Computed values

3C-gallium(III) phosphide, point defect As_Ga, charge -1, spin 1/2, about C3v symmetry, nucleus: P with 3 Ga at 2.33 to 2.35 Å and 1 As at 2.42 Å, 2.42 Å from the atom with the most spin, mean of 3 alike; PBEsol on HSE06 geometries (remark: a mean over unlike nuclei or directions); net spin on the atom (in its Voronoi cell): 0.107 electrons
ordered Hf0.5Zr0.5O2 (Pc), (Si_Hf–Si_Hf) defect complex, polar orthorhombic phase, Hf and Zr in alternate (001) planes, charge +1, spin 1/2, about C1 symmetry, nucleus: Si with 5 O at 1.68 to 1.81 Å, part of the defect, 1.81 Å from the atom with the most spin; HSE06 hybrid DFT (remark: a lower, rearranged state exists); net spin on the atom (in its Voronoi cell): -0.014 electrons; net s spin on the atom (in its PAW sphere): -0.004 electrons; net p spin on the atom (in its PAW sphere): -0.008 electrons; net d spin on the atom (in its PAW sphere): -0.003 electrons